Computed values

Au1 Ni4 Sc1 (F-43m), +1.2% uniaxial strain along [111]; PET-MAD-S 1.6 (machine-learned potential) (remark: without LO-TO splitting); highest zone-center phonon frequency 363 cm⁻¹